DFT results

amorphous Si94B6 oxynitride with 82% N
functional: r2SCAN+rVV10
remark: a learned potential made the glass
mean Born effective charge of boron: 2.11 e
mean Born effective charge of nitrogen: -2.37 e
mean Born effective charge of oxygen: -2.00 e
mean Born effective charge of silicon: 3.28 e

W3B2 glass
functional: r²SCAN
remark: a learned potential made the glass
specific heat capacity in the harmonic approximation at 500 K: 0.199 J g⁻¹ K⁻¹
specific heat capacity in the harmonic approximation at 600 K: 0.204 J g⁻¹ K⁻¹

In19.4Ga15.3Zn6.6O58.7 glass
functional: r2SCAN+rVV10
remark: a learned potential made the glass
specific heat capacity in the harmonic approximation at 500 K: 0.483 J g⁻¹ K⁻¹
specific heat capacity in the harmonic approximation at 600 K: 0.497 J g⁻¹ K⁻¹

amorphous Zr53La47 oxide
functional: r2SCAN+rVV10
remark: a learned potential made the glass
specific heat capacity in the harmonic approximation at 500 K: 0.445 J g⁻¹ K⁻¹
specific heat capacity in the harmonic approximation at 600 K: 0.457 J g⁻¹ K⁻¹